formula; space group; system; functional; remark; result
hydroxylated wurtzite ZnO(0001) (5.6 bridging OH/nm²); -; "Si atom (in C3H9Si; bonded to 3 C, and to O of the surface) of the adsorbed product of the step O-H* + SiMe3(NMe2) → O-SiMe3* + HNMe2, 0.92 nm⁻² coverage"; PBEsol ΔSCF on r²SCAN+rVV10 geometries; "its lab check passed, but had no case like this; the slab has an unscreened polarization field; the slab's own field lowers the top's lines by roughly 0.2 eV against the substrate's; the product may have lower forms"; binding energy Eb of the silicon 2p3/2 level with respect to the vacuum level of the surface without adsorbates (calibrated to one measured line) 104.10 eV
bare Co(0001); -; "surface Co atom (bonded to 9 Co, and to S of the adsorbate; 0.1 Å above the adsorbate-free surface's top heavy atom; one of 2 alike) beside reacted BuSH (split into C4H9S (on Co) and H (on Co)), coverage 1.19 per nm²"; PBEsol ΔSCF on r²SCAN+rVV10 geometries; "its lab check passed, but had no case like this; its calibration, in a metal, may not carry over; other products may be lower; about the mean of a spin-split line"; Co 2p3/2 core-level binding energy relative to EF (calibrated against one experimental peak) 778.17 eV
anatase-structured TiO₂–GeO₂ ordered as a (001) superlattice; -; P-4m2 phase, 3/1 cation-layer periodicity, no external stress; r²SCAN+rVV10; not checked against measurements; "mean Ti–X distance (X = bonded atom) 1.941 Å; shortest nearest-neighbour bond length at Ti sites 1.916 Å; Ti effective coordination number 5.9; maximum displacement of titanium atoms from their ideal sites 0.03 Å; mean Ge–X distance (X = bonded atom) 1.896 Å; shortest nearest-neighbour bond length at Ge sites 1.881 Å"
Y3NiAl3Ge2; P-62m; r2SCAN structure; PBEsol + Boltzmann transport with a constant mean free path; not checked against measurements; "relative resistivity change in a transverse magnetic field (orbital effect, averaged over three axes, B times mean free path of 100 T nm) 2.2 %; relative resistivity change in a transverse magnetic field (orbital effect, averaged over three axes, B times mean free path of 1000 T nm) 51 %; orbital LMR at B × MFP = 100 T nm (mean of three axes) 1.0 %; orbital LMR at B × MFP = 1000 T nm (mean of three axes) 15 %"
amorphous In-Ga-Zn oxide (In:Ga:Zn = 1:2:1); -; "In atom (neighbours O at 2.06, 2.09, 2.10, 2.13, 2.30 and 2.62 Å; nearest metal Ga at 2.95 Å; 4.78 Å from the defect) at an O vacancy (charge +1; the missing O was bonded to 1 In, 2 Ga and 1 Zn; nearest metals Ga at 1.8 Å, In at 1.9 Å, Ga at 2.1 Å, Zn at 2.5 Å and Zn at 3.5 Å)"; r²SCAN; "a learned potential made the glass; this form is never the stable one in HSE06"; "local s spin magnetization inside the PAW sphere 0.001 electrons; p-projected spin density integrated over the atomic PAW sphere 0.001 electrons; d component of the site-projected spin magnetisation (PAW sphere) 0.000 electrons"
Na single atom on freestanding graphene with a one-hexagon pore whose 6 edge atoms are singly passivated by H; -; -; rev-vdW-DF2 on r²SCAN+rVV10 geometries; the same calculation in r2SCAN+rVV10 missed its lab check; "−ΔE_ads at the most stable site, relative to the free atom 0.63 eV; transition-state energy relative to the isolated atom, for passage through the sheet 0.38 eV; lowest-energy-site energy with respect to an adatom on the pristine monolayer 0.08 eV; ΔETS for passing through the sheet (ref. adatom on pristine sheet) 1.09 eV"
a-SiO₂ (4.1 OH/nm²); -; "band of the C-C stretch of CH bonded to two C and Hf (mixed with the skeletal bend at Hf bonded to five C, two N and O; the lower in wavenumber of 2 such; one mode per cell) at the reacting site before the step O-H* + O-Hf(C5H5)(NMe2)2* → (O)2Hf(C5H5)(NMe2)* + HNMe2 (earlier: HfCp(NMe2)3 binds at O-H and loses NMe2 as HNMe2), 1.5 nm² supercell"; rev-vdW-DF2; "such values missed their lab check in r2SCAN+rVV10; one small patch, and a learned potential made the glass"; ω_harm 1124 cm-1
the aqueous oxidation of the Si-Si bond of SiH2(OH)-SiH2OH (a cluster model of silicon) by H2O2; -; 3 further explicit waters, etchant at 1 mol/L, multistep oxidation; DLPNO-CCSD(T)/CBS//B3LYP-D4 plus ωB97M-V/SMD solvation; "this method missed its lab check; in ωB97M-V/SMD it lies below a neighboring minimum, so is no barrier from that side"; "G(TS1) − ΣG(isolated reactants) at 25 °C (Si–O bond formation and 3 H transfers) 96.8 kJ/mol; ΔG(TS2, 2 H transfers) vs. separated reactants at 25 °C 96.9 kJ/mol"
gaseous CoMe(CO)3; -; name: tricarbonyl(methyl)cobalt; r²SCAN-D4//ωB97X-D3(BJ); "not checked against measurements; the double hybrid and the other functionals disagree; a ground state's spin is unsure"; "vertical ionization energy 7.94 eV; IP_ad 7.81 eV; vertical electron affinity 1.05 eV; adiabatic electron affinity (AEA) 1.81 eV"
aqueous cleavage of the Si-O bond of SiF3-OSi(CH3)3 (a cluster model of a silylated oxide or low-k film) by F⁻; -; with 3 extra explicit water molecules and 1 M etchant, via an associative route; PBE0-D3(BJ)/SMD//B3LYP-D4; this method missed its lab check; "overall free-energy barrier ΔG‡ (25 °C, largest climb from the reactants or any earlier minimum) 46.0 kJ/mol; log₁₀(k_TST/s⁻¹) per bond (25 °C, [etchant] = 1 M) 4.7"
non-crystalline In-Zn oxide of metal composition In:Zn = 1:3; -; 81 O atoms, defect-free, melt-quenched sample 4; LAK on r²SCAN geometries; "such values missed their lab check; a learned potential made the glass"; "absolute oxygen-17 quadrupolar coupling C_Q averaged over all oxygen atoms 2.25 MHz; mean absolute ¹⁷O quadrupolar coupling constant C_Q over the 6 sites coordinated by 3 metal atoms 3.38 MHz; mean absolute ¹⁷O quadrupolar coupling constant C_Q over the 71 sites coordinated by 4 metal atoms 2.18 MHz; mean absolute ¹⁷O quadrupolar coupling constant C_Q over the 4 sites coordinated by 5 metal atoms 1.83 MHz"
the C11b MoSi2(110) / 7.1 H atoms per nm² / C11b MoSi2(110) junction; -; listed from the bottom up, close-packed rows parallel; LAK + Landauer transport; "the same calculation in r2SCAN missed its lab check on sharp joins of pure metals; an idealized interface; sensitive to the cell, as the crystal has few channels; a lower structure may exist"; "ASR (area-specific resistance) 14.8 fΩ m²; average electron reflection coefficient 60.7 %; Landauer conductance per unit area 0.04097 ×10¹⁵ S/m²"
TaSi₂; #180; substitutional C (C_Ta) in the off-centre configuration; LAK + defect scattering theory; not checked against measurements; average residual resistivity per at.% over crystal directions, dilute limit 63.2 μΩ cm per at.%
4H-SiC; -; vanadium on the C site, 4H phase, k site of the C sublattice, net charge +3, off-center relaxation of V to a vacancy–interstitial-type geometry, N_def = 1 x 10^20 cm^-3, no phonon scattering by free electrons or holes; HSE06 (partly with r²SCAN force constants) + T-matrix and Boltzmann transport; "the same calculation in r2SCAN missed its lab check on dopants that give free carriers; the defect's scattering is probably a little low; from a small supercell, whose images affect the defect strongly"; "average rate of phonon scattering by defects at 2 THz 0.73 ns⁻¹; average rate of phonon scattering by defects at 3 THz 6.6 ns⁻¹; average rate of phonon scattering by defects at 4 THz 130 ns⁻¹; average rate of phonon scattering by defects at 6 THz 140 ns⁻¹; average rate of phonon scattering by defects at 8 THz 250 ns⁻¹; average rate of phonon scattering by defects at 12 THz 220 ns⁻¹"
gaseous TiMeCl2; -; name: dichloro(methyl)titanium; ωB97X-D3(BJ); -; "d(Ti–C) 2.056 Å; distance from central Ti to ligand Cl 2.213 Å; angle between the Ti–C and Ti–Cl bonds 116 deg; θ(Cl–Ti–Cl) 129 deg"
InGaZnO₄ in a low-density amorphous state at 5.53 g/cm³; -; "H atom (of a hydroxyl; nearest O at 0.999 and 1.74 Å; its O has Ga at 1.94 Å (which has 5 O), In at 2.22 Å (6 O), In at 2.53 Å (6 O)) at interstitial H (charge -1; as a hydroxyl; nearest metals In at 2.5 Å, Ga at 2.6 Å, In at 2.8 Å, In at 2.8 Å and Zn at 2.9 Å)"; HSE06 on r²SCAN geometries; "such values missed their lab check, which had only other elements; a learned potential made the glass; it may ionize in a larger cell; metals trap two of the electrons, and in HSE06 such forms are almost never as stable as charge +1"; "²H QCC (C_Q) 0.202 MHz; electric field gradient asymmetry parameter 0.05"
N on O's site in a stack of amorphous HfO2 and amorphous SiO2 between TiN(001) electrodes with 1.7 more O per nm²; -; at interface 1 (electrode/amorphous HfO₂), 2.0 Å from the electrode's outer plane, bonded to 2 Hf and 1 Ti, 8.6×10¹³ per cm²; PBEsol; "one site in one model; only its sign was checked against measurements"; change in n-type Schottky barrier height, ΔSBH_n (positive with rising EWF) 0.04 eV
interstitial Mo atom in Si-rich hydrogenated amorphous silicon nitride (a-SiN:H) containing 13 at.% H; -; mean of per-cell minimum-energy sites; DD-PBE0 on r²SCAN geometries; "not checked against measurements; the glass is a bond-switching model"; "E(2+/+) - E_VBM 0.89 eV; E(+/0) - E_VBM 1.62 eV"
a regular O atom near the interface of amorphous HfO2 on amorphous InGa3Zn2O8; -; 5.8 Å into the amorphous HfO2 from interface 1, total charge +1, reaction: O-H → H on another O, sought towards the channel's middle; r²SCAN + transition-state theory with a kT/h prefactor; "one path at one site in one model; the reactants have a lower arrangement; not checked against measurements"; "lg(kf/s⁻¹), ZPE-corrected, at 125 °C 9.2; lg(kf/s⁻¹), ZPE-corrected, at 400 °C 10.9"
Al3Sc; Pm-3m; free-standing 0.61 nm thick (100) film, 3 atomic layers, both faces Al-terminated, with 6 Cl atoms/nm² adsorbed in an ordered layer on the top face; r²SCAN; this method missed its lab check on elements' work functions; work function Φ averaged over both faces 4.34 eV
gas-phase reaction HfH2 → HfH + H; -; -; a collision-limit estimate on ωB97M(2)//PBE0-D3(BJ); "not checked against measurements; spin-orbit coupling is treated only roughly"; "log10 of the upper-bound first-order rate constant (s⁻¹) in the high-pressure limit at 200 °C -16.6; log10 of the upper-bound first-order rate constant (s⁻¹) in the high-pressure limit at 300 °C -11.0; log10 of the upper-bound first-order rate constant (s⁻¹) in the high-pressure limit at 400 °C -7.0"
electron-induced fragmentation of gas-phase YS into S⁺, a neutral yttrium atom and 2 outgoing electrons; -; -; PBE0-D3(BJ)//ωB97X-D3(BJ); "not checked against measurements; an atom's spin-orbit lowering may be too small"; thermochemical onset at 0 K 15.87 eV
aqueous cleavage of the Sn-O bond of Sn(OH)3-OSn(OH)3 (a cluster model of SnO2) by oxalic acid; -; 3 additional explicit H₂O, etchant at 1 mol L⁻¹, path starting with binding of the new group at the metal center; r²SCAN-D4/SMD//B3LYP-D4; "this method missed its lab check; no saddle was found, so a constrained structure stands in for it; includes the metal's uptake of water; the metal may hold too few waters; forms with a further bridge, which can be much lower, were left out"; Gibbs free energy change at 25 °C on going from the separated reactants to transition state 4 (breaking of the Sn-O bond) -108.3 kJ/mol
polar orthorhombic (space group No. 29, Pca2_1) HfO₂ containing Ta on 12.5% of cation sites and compensating cation-site vacancies on 3.12% of cation sites; -; cell and ions relaxed to zero stress, single Hf₂₇Ta₄O₆₄ SQS cell; r²SCAN+rVV10; -; "effective coordination number of tantalum 6.4; average length of bonds to Ta 2.035 Å; effective coordination number of hafnium 6.7; average length of bonds to Hf 2.127 Å; effective coordination number of oxygen 3.3; average length of bonds to O 2.112 Å"